Relaxed structures from a DFT study of interstitial O near the interface of amorphous HfO2 on amorphous In3GaZn2O8

They can include metastable forms and reference structures, such as a clean host or a free molecule. Learned potentials proposed many of the starting structures, and made any amorphous part.

A periodic cell (Ga10Hf40In30O161Zn20), relaxed in r2SCAN:
261
Lattice="11 0 0 0 11 0 0 0 26.6804" pbc="T T T"
O 5.269 3.376 0.06
O 4.078 5.878 0.247
In 1.681 9.31 0.332
O 4.907 0.025 0.524
Ga 0.812 4.192 0.664
O 3.472 8.352 0.72
O 10.364 5.486 0.944
In 9.614 1.905 0.956
Zn 4.894 1.821 1.129
O 0.282 7.876 1.214
O 6.981 5.479 1.404
O 7.399 9.713 1.467
Zn 6.915 7.579 1.62
O 0.498 2.747 1.914
O 1.878 5.135 1.931
In 9.62 9.437 1.866
O 0.693 10.301 1.93
Zn 5.78 4.117 2.045
In 4.744 9.601 2.043
In 3.6 6.585 2.126
Zn 7.193 0.483 2.25
O 8.754 7.498 2.289
In 1.694 1.075 2.35
In 8.791 5.289 2.406
Ga 0.646 6.477 2.437
O 9.216 0.46 2.485
O 3.459 2.194 2.486
O 6.32 2.277 2.508
O 9.039 3.223 2.779
O 5.291 7.702 2.803
O 3.056 10.481 3.065
Zn 3 3.902 3.288
O 4.606 5.048 3.311
O 2.041 7.385 3.284
O 5.752 10.757 3.552
O 10.509 5.824 3.719
In 1.488 9.27 3.793
Zn 4.261 0.954 3.882
Zn 7.599 2.498 3.968
In 10.918 3.565 4.003
O 10.296 9.209 3.984
O 0.64 1.376 4.281
O 7.836 5.618 4.306
In 9.875 0.231 4.544
In 9.12 7.455 4.548
In 5.721 6.535 4.659
O 1.837 3.994 4.786
O 7.925 0.723 4.948
O 7.16 8.089 4.956
In 6.582 9.962 5.344
O 3.453 1.382 5.524
O 6.996 3.104 5.72
O 9.739 3.65 5.689
O 3.782 6.902 5.662
O 1.82 9.286 5.834
Ga 8.034 4.658 5.905
In 1.501 1.212 6.264
In 2.567 5.269 6.262
O 6.232 5.495 6.394
O 4.695 9.725 6.353
O 10.638 0.084 6.519
O 9.825 7.913 6.487
Ga 3.335 8.452 6.558
Ga 4.206 0.42 6.928
Zn 5.441 3.587 6.904
Zn 0.218 9.169 6.946
In 7.589 1.444 6.981
O 7.443 10.368 7.218
O 5.525 1.566 7.436
O 3.761 4.212 7.541
O 8.745 5.301 7.511
O 0.963 5.547 7.494
In 10.531 3.99 7.696
O 2.681 0.322 7.923
Ga 9.107 7.059 7.909
O 0.82 2.285 7.951
O 9.046 2.323 8.113
Zn 6.341 6.064 8.19
O 2.865 8.07 8.305
In 10.285 0.579 8.576
O 6.301 4.07 8.826
O 7.51 7.566 8.752
O 0.455 9.747 8.835
Zn 1.442 6.732 8.988
In 6.997 9.677 9.1
O 10.371 7.028 9.269
Zn 5.392 1.3 9.442
Zn 2.11 1.94 9.371
In 2.595 9.792 9.517
In 4.293 4.454 9.584
O 4.936 10.369 9.606
O 7.258 1.196 9.725
O 9.028 10.029 9.743
In 7.989 3.358 9.776
O 10.031 4.236 9.819
O 5.264 6.42 9.841
O 3.965 2.433 9.902
O 2.632 5.652 10.245
Ga 10.482 8.792 10.248
O 10.418 1.196 10.532
O 2.294 0.442 10.748
O 1.308 8.022 10.694
Ga 9.791 5.907 10.778
In 7.005 7.062 11.004
In 3.758 7.2 11.099
O 1.643 2.956 11.202
O 7.996 5.255 11.179
O 6.622 9.087 11.171
In 8.512 0.558 11.26
O 9.156 7.656 11.343
In 10.595 3.029 11.602
O 3.514 9.147 11.627
Ga 5.126 10.119 11.574
O 8.484 2.685 11.788
Zn 0.749 0.378 11.854
In 3.555 1.914 11.938
O 4.058 4.074 12.091
In 2.026 4.789 12.11
O 10.8 9.686 12.082
O 5.426 0.881 12.239
O 10.864 5.243 12.184
O 5.391 6.763 12.547
In 1.357 8.352 12.778
Zn 8.065 4.219 12.918
O 8.065 10.681 13.049
In 9.142 8.788 13.114
O 10.821 1.504 13.166
O 2.578 6.586 13.195
Ga 4.991 5.098 13.264
O 2.621 0.988 13.576
O 5.218 9.841 13.674
O 6.41 4.103 13.807
O 10.728 7.509 13.888
O 1.237 3.924 13.96
Zn 5.882 8.037 13.99
O 7.736 7.695 14.087
Hf 6.379 0.407 14.213
Zn 3.397 10.359 14.326
O 9.217 4.597 14.426
Hf 10.995 5.593 14.383
Zn 9.805 0.71 14.695
Hf 1.199 2.029 14.688
O 2.256 8.767 14.675
O 4.335 5.29 15.006
O 5.238 1.93 15.1
Hf 3.158 6.983 15.343
O 8.102 0.444 15.401
O 0.507 10.937 15.386
Zn 8.319 6.706 15.574
O 10.458 2.426 15.68
O 4.921 7.965 15.686
Hf 5.843 3.899 15.78
O 1.515 5.893 15.836
O 2.496 2.364 16.213
O 5.88 10.741 16.165
O 10.033 5.953 16.271
O 3.147 10.711 16.282
O 7.514 2.813 16.391
Hf 9.287 3.867 16.445
O 6.988 5.444 16.396
Hf 1.404 9.718 16.653
Hf 4.372 1.194 16.836
O 7.679 7.938 17.061
Hf 5.845 8.933 17.201
Hf 7.831 0.926 17.321
O 2.527 7.807 17.263
O 4.661 3.426 17.351
O 10.838 8.282 17.377
O 0.189 4.116 17.608
Hf 0.702 6.426 17.658
O 9.529 10.674 17.658
Hf 2.07 3.31 17.892
O 9.288 2.072 18.243
O 8.673 4.641 18.246
O 5.972 1.28 18.288
Hf 9.085 8.799 18.337
Hf 7.124 6.014 18.359
O 5.352 7.368 18.439
O 4.533 9.901 18.516
O 7.277 10.037 18.514
O 1.349 10.639 18.47
O 3.4 1.873 18.663
O 2.28 5.171 18.72
O 0.941 2.112 19.094
Hf 10.547 0.546 19.211
Hf 5.24 3.003 19.445
Hf 10.095 3.653 19.437
O 6.058 4.783 19.357
Hf 3.688 8.132 19.398
O 10.742 5.861 19.517
O 8.413 7.167 19.494
O 1.561 7.692 19.718
O 10.072 9.456 20.008
Hf 5.991 10.748 20.022
Hf 2.568 0.633 20.061
O 6.861 2.368 20.448
Hf 1.599 5.739 20.61
O 4.566 1.043 20.704
O 9.888 1.895 20.694
O 2.799 9.681 20.727
O 8.786 4.47 20.799
O 3.685 6.653 20.819
O 5.192 9.066 20.852
O 0.715 0.155 20.99
O 0.536 3.949 21.002
Hf 9.376 6.33 21.145
O 4.397 3.712 21.199
Hf 0.789 9.048 21.172
O 7.407 10.678 21.394
O 2.366 1.909 21.68
Hf 7.436 3.451 21.934
O 0.194 6.977 21.887
Hf 0.399 2.103 22.043
O 8.118 7.623 22.064
O 6.45 5.179 22.421
Hf 4.415 5.554 22.447
O 2.219 5.441 22.492
Hf 4.199 2.132 22.636
Hf 4.066 9.092 22.551
Hf 8.334 9.528 22.623
O 2.112 8.487 22.783
O 10.343 9.412 22.795
O 4.256 10.994 23.079
O 6.234 2.273 23.227
O 8.892 2.58 23.206
O 8.944 5.429 23.15
O 5.208 7.448 23.184
O 0.687 0.658 23.715
O 4.172 3.952 23.684
Hf 1.519 6.832 23.736
O 0.469 3.194 23.788
Hf 7.28 6.652 23.775
O 8.705 10.919 24.247
O 7.447 8.685 24.256
Hf 9.703 4.033 24.425
O 3.294 6.277 24.498
O 3.297 1.814 24.569
Hf 7.555 1.632 24.65
O 10.853 5.894 24.676
Hf 10.604 10.274 24.69
O 3.846 9.12 24.777
O 6.172 0.149 24.97
O 5.839 5.796 25.052
Hf 4.123 0.05 25.218
O 0.627 8.497 25.219
Hf 1.249 1.875 25.296
O 8.026 3.466 25.443
Hf 3.922 4.32 25.629
O 8.449 6.381 25.562
O 0.973 5.937 25.666
Hf 4.588 7.424 25.656
Hf 7.387 9.868 26.071
O 10.808 0.651 26.184
O 10.615 3.221 26.168
O 2.307 0.178 26.251
O 2.225 3.48 26.305
Zn 7.067 4.91 26.27
Hf 10.172 7.132 26.282
O 9.367 9.123 26.308
O 6.177 8.262 26.537
O 7.955 0.97 26.631

A periodic cell (Ga10Hf40In30O161Zn20, charge -2), relaxed in r2SCAN:
261
Lattice="11 0 0 0 11 0 0 0 26.6804" pbc="T T T"
O 7.98 1.011 -0.003
O 5.368 3.35 0.055
O 4.205 5.851 0.328
In 1.696 9.266 0.351
Ga 0.966 4.495 0.459
O 4.866 0.036 0.554
O 3.512 8.351 0.753
In 9.688 2.015 0.944
O 10.33 5.541 0.97
Zn 4.896 1.837 1.124
O 0.185 7.944 1.226
O 6.997 5.511 1.416
O 7.404 9.72 1.426
Zn 6.908 7.598 1.634
In 9.627 9.431 1.831
O 0.535 2.809 1.885
O 0.721 10.329 1.924
Zn 5.782 4.145 2.023
O 1.886 5.149 2.017
Zn 7.234 0.55 2.085
In 4.752 9.62 2.077
In 3.589 6.594 2.151
In 1.709 1.119 2.266
O 9.242 0.482 2.446
In 8.798 5.334 2.426
Ga 0.62 6.526 2.407
O 8.692 7.554 2.425
O 3.479 2.222 2.484
O 6.319 2.297 2.513
O 9.038 3.254 2.782
O 5.295 7.718 2.843
O 3.075 10.525 3.078
Zn 2.988 3.916 3.286
O 4.618 5.052 3.335
O 2.02 7.45 3.251
O 5.791 10.788 3.539
O 10.524 5.857 3.733
In 1.489 9.333 3.782
Zn 4.29 0.99 3.859
Zn 7.607 2.475 3.949
In 10.949 3.594 3.934
O 10.311 9.245 3.999
O 0.672 1.389 4.254
O 7.836 5.625 4.328
In 9.9 0.268 4.494
In 9.119 7.492 4.566
In 5.737 6.522 4.665
O 1.853 3.946 4.832
O 7.954 0.725 4.955
O 7.152 8.07 5.077
In 6.594 9.973 5.314
O 3.489 1.411 5.518
O 7.02 3.096 5.717
O 9.782 3.667 5.666
O 3.786 6.896 5.668
O 1.837 9.288 5.828
Ga 8.064 4.644 5.891
In 1.52 1.295 6.223
In 2.582 5.261 6.263
O 4.704 9.732 6.348
O 6.225 5.468 6.405
O 10.664 0.124 6.502
O 9.842 7.933 6.503
Ga 3.345 8.455 6.543
Ga 4.214 0.428 6.912
Zn 5.454 3.583 6.896
Zn 0.229 9.208 6.915
In 7.608 1.438 6.967
O 7.441 10.368 7.213
O 5.541 1.566 7.438
O 3.766 4.195 7.55
O 8.754 5.306 7.504
O 0.981 5.556 7.499
In 10.544 4.003 7.677
O 2.689 0.35 7.912
O 0.837 2.309 7.948
Ga 9.113 7.065 7.905
O 9.056 2.328 8.105
Zn 6.35 6.061 8.185
O 2.885 8.076 8.302
In 10.315 0.593 8.556
O 6.31 4.066 8.839
O 7.516 7.561 8.758
O 0.469 9.752 8.827
Zn 1.456 6.742 8.983
In 7.006 9.677 9.091
O 10.375 7.027 9.268
Zn 5.404 1.299 9.433
Zn 2.132 1.939 9.355
In 2.613 9.802 9.495
In 4.303 4.45 9.584
O 4.944 10.37 9.606
O 7.269 1.187 9.729
O 9.039 10.025 9.733
In 8.004 3.348 9.768
O 10.038 4.233 9.814
O 5.27 6.419 9.841
O 3.98 2.429 9.91
O 2.639 5.646 10.242
Ga 10.491 8.793 10.234
O 10.428 1.196 10.518
O 2.303 0.439 10.739
O 1.315 8.018 10.685
Ga 9.794 5.902 10.773
In 7.009 7.059 11.003
In 3.759 7.194 11.101
O 1.648 2.949 11.196
O 7.999 5.25 11.18
O 6.63 9.086 11.168
In 8.53 0.547 11.258
O 9.157 7.652 11.337
In 10.601 3.023 11.607
O 3.523 9.144 11.618
Ga 5.133 10.117 11.575
Zn 0.759 0.373 11.847
O 8.492 2.677 11.78
In 3.556 1.907 11.942
O 4.058 4.067 12.091
In 2.027 4.779 12.11
O 10.802 9.681 12.067
O 5.426 0.875 12.245
O 10.87 5.239 12.174
O 5.396 6.754 12.548
In 1.357 8.347 12.768
Zn 8.049 4.204 12.912
In 9.145 8.781 13.11
O 8.077 10.678 13.051
O 10.815 1.482 13.156
O 2.582 6.577 13.172
Ga 4.989 5.09 13.269
O 2.609 0.975 13.568
O 5.221 9.834 13.679
O 6.395 4.071 13.803
O 10.729 7.502 13.873
O 1.221 3.899 13.953
Zn 5.885 8.027 13.997
O 7.738 7.675 14.072
Hf 6.369 0.402 14.236
Zn 3.394 10.356 14.337
O 9.222 4.564 14.402
Hf 10.991 5.584 14.381
O 2.264 8.757 14.647
Zn 9.792 0.668 14.689
Hf 1.184 2.004 14.701
O 4.317 5.275 15
O 5.209 1.905 15.104
Hf 3.145 6.981 15.339
O 8.088 0.412 15.409
O 0.498 10.9 15.373
Zn 8.308 6.699 15.579
O 10.43 2.375 15.662
O 4.915 7.953 15.679
Hf 5.816 3.873 15.787
O 1.504 5.884 15.817
O 2.464 2.338 16.23
O 10.021 5.934 16.245
O 5.865 10.735 16.182
O 3.135 10.696 16.284
O 7.494 2.79 16.37
Hf 9.28 3.84 16.419
O 6.945 5.442 16.362
Hf 1.394 9.7 16.676
Hf 4.358 1.177 16.874
O 7.662 7.928 17.05
O 2.506 7.805 17.224
Hf 5.824 8.915 17.215
Hf 7.811 0.907 17.337
O 4.629 3.384 17.342
O 10.821 8.265 17.376
O 0.182 4.075 17.563
Hf 0.702 6.402 17.672
O 9.506 10.662 17.664
Hf 2.063 3.294 17.921
O 9.261 2.057 18.238
O 8.651 4.631 18.182
O 5.971 1.267 18.326
Hf 7.104 5.992 18.332
Hf 9.076 8.788 18.343
O 5.326 7.356 18.434
O 4.508 9.886 18.524
O 7.251 10.009 18.518
O 1.331 10.634 18.467
O 3.385 1.837 18.686
O 2.238 5.164 18.726
O 0.925 2.104 19.11
Hf 10.528 0.525 19.236
O 5.989 4.789 19.29
Hf 10.08 3.64 19.419
Hf 3.672 8.106 19.441
Hf 5.227 3.001 19.501
O 10.705 5.822 19.456
O 8.367 7.16 19.48
O 1.559 7.684 19.681
O 10.047 9.455 20.006
Hf 5.951 10.69 20.043
Hf 2.542 0.611 20.1
O 6.822 2.451 20.529
O 4.553 1 20.729
O 9.871 1.883 20.687
O 8.722 4.444 20.683
Hf 1.536 5.757 20.666
O 3.634 6.613 20.827
O 2.761 9.655 20.764
O 5.139 9.013 20.864
O 0.684 0.134 21
O 0.49 3.953 21.009
Hf 9.307 6.305 21.112
O 4.287 3.686 21.191
Hf 0.763 8.993 21.224
O 7.386 10.64 21.386
O 2.345 1.872 21.713
O 0.095 7.008 21.722
Hf 7.474 3.527 22.029
Hf 0.364 2.093 22.069
O 8.112 7.616 22.071
O 6.316 5.183 22.38
Hf 4.308 5.533 22.492
Hf 4.21 2.095 22.65
O 2.129 5.481 22.559
Hf 3.997 9.037 22.595
Hf 8.327 9.521 22.644
O 2.069 8.376 22.809
O 10.331 9.423 22.826
O 8.68 5.253 22.998
O 4.266 10.938 23.1
O 8.952 2.588 23.236
O 5.162 7.425 23.208
O 6.259 2.295 23.276
O 0.676 0.684 23.719
O 4.163 3.891 23.694
Hf 7.226 6.616 23.746
O 0.513 3.229 23.773
Hf 1.523 6.75 24.035
O 7.404 8.669 24.238
O 10.691 6.032 24.331
O 8.687 10.912 24.27
Hf 9.777 4.177 24.409
O 3.39 6.154 24.541
O 3.3 1.756 24.555
Hf 7.601 1.673 24.691
Hf 10.614 10.295 24.719
O 3.812 9.075 24.818
O 6.179 0.177 25.023
O 5.867 5.755 25.074
Hf 4.118 0.022 25.242
O 0.697 8.564 25.218
Hf 1.258 1.933 25.292
O 8.126 3.487 25.473
O 8.496 6.304 25.484
Hf 4.019 4.322 25.644
Hf 4.605 7.396 25.71
Hf 7.423 9.848 26.029
O 10.726 3.358 26.143
O 1.283 6.177 26.127
O 10.786 0.748 26.163
Hf 10.305 7.034 26.158
O 9.393 9.117 26.245
O 2.286 0.17 26.265
O 2.337 3.464 26.312
Zn 7.164 4.933 26.286
O 6.219 8.232 26.515

A periodic cell (Ga10Hf40In30O161Zn20), relaxed in HSE06:
261
Lattice="11 0 0 0 11 0 0 0 26.6804" pbc="T T T"
In 1.831 9.177 0.19
O 4.188 5.51 0.321
O 5.034 4.36 0.506
O 5.197 10.836 0.484
O 3.542 8.136 0.715
Ga 0.868 4.059 0.786
In 9.597 1.839 0.954
O 10.555 5.373 0.965
O 0.566 7.698 1.047
Zn 5.186 1.717 1.116
O 7.477 9.598 1.546
O 7.136 5.433 1.57
O 9.003 7.38 1.601
Zn 7.024 7.49 1.557
In 1.926 0.905 1.838
In 9.67 9.432 1.775
O 0.745 10.152 1.824
O 0.633 2.555 1.919
O 1.986 5.03 2.009
In 4.867 9.441 1.957
In 3.671 6.494 2.185
Zn 7.257 0.356 2.346
O 3.619 2.084 2.371
O 6.514 2.291 2.442
Zn 5.963 4.144 2.394
In 8.986 5.277 2.432
Ga 0.776 6.441 2.408
O 9.271 0.42 2.486
O 9.212 3.201 2.795
O 5.385 7.59 2.811
O 3.126 10.369 2.868
Zn 3.088 3.74 3.261
O 2.134 7.353 3.308
O 4.635 5.013 3.471
O 5.766 10.688 3.542
O 10.561 6.001 3.702
In 1.535 9.255 3.682
Zn 4.182 0.788 3.836
O 10.295 9.119 3.887
Zn 7.774 2.446 3.959
In 0.056 3.296 4.015
O 0.679 1.237 4.325
O 7.968 5.648 4.304
In 9.94 0.116 4.545
In 5.801 6.559 4.69
In 9.271 7.412 4.686
O 1.909 3.933 4.752
O 7.999 0.672 4.927
O 7.3 8.106 4.851
In 6.625 9.929 5.322
O 3.474 1.281 5.499
O 9.852 3.658 5.65
O 7.098 3.095 5.679
O 3.845 6.891 5.686
O 1.852 9.306 5.739
Ga 8.142 4.64 5.875
In 2.62 5.235 6.204
In 1.536 1.078 6.268
O 4.743 9.693 6.327
O 6.345 5.501 6.374
O 10.64 0.007 6.547
Ga 3.348 8.455 6.511
O 9.913 7.916 6.573
Ga 4.269 0.392 6.917
In 7.632 1.418 6.948
Zn 5.532 3.596 6.882
Zn 0.334 9.155 6.99
O 7.438 10.357 7.199
O 5.574 1.57 7.394
O 3.85 4.249 7.495
O 8.845 5.285 7.475
O 1.043 5.487 7.474
In 10.603 3.948 7.675
O 2.749 0.268 7.917
O 0.86 2.219 7.926
Ga 9.162 7.024 7.951
O 9.084 2.299 8.068
Zn 6.372 6.048 8.187
O 2.811 8.101 8.243
In 10.304 0.563 8.578
O 7.55 7.543 8.741
O 6.342 4.074 8.819
O 0.489 9.754 8.876
Zn 1.484 6.702 8.967
In 7.044 9.654 9.087
O 10.429 7.004 9.293
Zn 5.433 1.323 9.415
Zn 2.139 1.917 9.367
In 4.309 4.458 9.542
In 2.623 9.774 9.532
O 5.032 10.388 9.568
O 7.301 1.242 9.722
In 8.034 3.349 9.744
O 9.046 10.032 9.735
O 10.048 4.221 9.796
O 5.27 6.413 9.831
O 3.992 2.449 9.892
O 2.661 5.64 10.247
Ga 10.512 8.789 10.263
O 10.427 1.19 10.526
O 2.321 0.437 10.747
O 1.337 8.021 10.72
Ga 9.806 5.894 10.778
In 7.004 7.046 10.992
In 3.766 7.173 11.127
O 1.651 2.953 11.191
O 8.014 5.263 11.16
O 6.655 9.066 11.158
In 8.526 0.575 11.253
O 9.17 7.654 11.321
O 3.584 9.141 11.525
Ga 5.171 10.123 11.531
In 10.611 3.021 11.585
O 8.514 2.7 11.765
Zn 0.761 0.377 11.853
In 3.562 1.913 11.928
O 4.04 4.061 12.113
In 2.03 4.775 12.11
O 10.801 9.68 12.083
O 5.426 0.879 12.217
O 10.875 5.228 12.17
O 5.398 6.752 12.541
In 1.312 8.312 12.789
Zn 8.046 4.207 12.899
O 8.062 10.697 13.029
In 9.114 8.793 13.075
O 10.822 1.514 13.159
O 2.59 6.588 13.175
Ga 4.968 5.101 13.268
O 2.615 1.009 13.568
O 5.2 9.858 13.668
O 6.391 4.105 13.792
O 10.688 7.489 13.861
O 1.226 3.931 13.954
Zn 5.863 8.051 13.983
O 7.723 7.74 14.087
Hf 6.354 0.422 14.206
Zn 3.372 10.369 14.332
O 9.195 4.595 14.414
Hf 10.967 5.579 14.372
O 2.228 8.772 14.649
Zn 9.778 0.743 14.699
Hf 1.184 2.033 14.687
O 4.317 5.313 15.004
O 5.206 1.939 15.084
Hf 3.124 7.002 15.347
O 8.063 0.472 15.386
O 0.481 10.958 15.386
Zn 8.285 6.74 15.574
O 10.438 2.45 15.672
O 4.881 7.988 15.675
Hf 5.824 3.913 15.762
O 1.476 5.918 15.826
O 2.453 2.403 16.231
O 9.997 5.965 16.25
O 5.851 10.78 16.18
O 3.107 10.734 16.287
O 7.479 2.824 16.386
Hf 9.248 3.882 16.436
O 6.949 5.468 16.38
Hf 1.36 9.749 16.672
Hf 4.328 1.235 16.834
O 7.624 7.962 17.061
Hf 5.793 8.955 17.206
Hf 7.766 0.936 17.313
O 4.671 3.408 17.329
O 2.469 7.847 17.262
O 10.781 8.31 17.378
O 0.111 4.132 17.602
Hf 0.632 6.436 17.646
O 9.45 10.71 17.666
Hf 1.983 3.335 17.912
O 8.618 4.679 18.217
O 5.924 1.287 18.31
O 9.216 2.097 18.266
Hf 7.069 6.049 18.345
Hf 9.028 8.832 18.343
O 5.298 7.422 18.443
O 4.477 9.922 18.534
O 7.203 10.045 18.528
O 1.264 10.7 18.464
O 3.341 1.916 18.664
O 2.157 5.2 18.71
O 0.863 2.153 19.124
Hf 10.452 0.589 19.236
O 5.972 4.835 19.326
Hf 5.232 3.022 19.415
Hf 10.024 3.709 19.443
Hf 3.602 8.187 19.406
O 10.671 5.904 19.505
O 8.335 7.213 19.494
O 1.497 7.753 19.756
O 10.011 9.516 19.988
Hf 5.887 10.722 20.037
Hf 2.463 0.687 20.053
O 6.798 2.438 20.499
Hf 1.517 5.813 20.644
O 3.615 6.578 20.631
O 4.485 1.056 20.706
O 9.797 1.978 20.734
O 8.691 4.524 20.746
O 2.69 9.748 20.749
O 5.037 9.073 20.935
O 0.612 0.215 20.995
O 0.473 4.026 21.032
O 4.264 3.728 21.095
Hf 9.289 6.372 21.138
Hf 0.685 9.1 21.207
O 7.299 10.642 21.4
O 2.267 1.963 21.66
O 0.096 7.017 21.866
Hf 7.464 3.471 22
Hf 0.308 2.173 22.066
O 8.033 7.638 22.101
Hf 4.395 5.538 22.191
O 6.408 5.212 22.389
O 2.271 5.675 22.547
Hf 4.119 2.182 22.551
Hf 3.88 9.198 22.638
Hf 8.177 9.559 22.721
O 1.957 8.602 22.84
O 10.194 9.421 22.804
O 4.119 0.124 23.13
O 8.874 5.386 23.084
O 6.125 2.342 23.209
O 4.785 7.385 23.253
O 8.757 2.661 23.391
O 4.071 4.084 23.582
O 0.567 0.696 23.706
O 0.33 3.263 23.815
Hf 7.301 6.575 23.783
Hf 1.343 6.89 23.852
O 7.325 8.583 24.318
O 8.618 10.95 24.267
O 3.109 1.97 24.488
Hf 9.627 4.235 24.618
Hf 10.479 10.275 24.701
Hf 7.365 1.719 24.763
O 6.191 10.997 24.804
O 10.944 5.902 24.928
O 3.887 9.266 24.853
O 5.815 5.839 25.028
O 2.765 6.534 25.121
Hf 4.222 0.28 25.245
Hf 1.079 1.94 25.23
O 0.57 8.53 25.232
Hf 3.95 3.781 25.506
O 8.48 6.171 25.505
Hf 4.526 7.402 25.489
O 7.941 3.513 25.615
O 5.212 2.209 25.884
Hf 7.251 9.838 26.12
O 10.848 0.598 26.209
O 10.564 3.148 26.233
O 9.303 9.144 26.235
O 2.161 3.441 26.304
Zn 6.997 5.011 26.381
Hf 10.104 7.131 26.391
O 2.451 0.266 26.469
O 6.082 8.195 26.625
O 7.904 0.912 26.672
